First-principles data

Formula  Symmetry  Theory  Calculated minimum direct band gap [eV]
IrTe6I3  R-3c  DFT (LDA)  0.761
BaAl₂Ga₂O₇  No. 176  r2SCAN+rVV10+SOC  4.671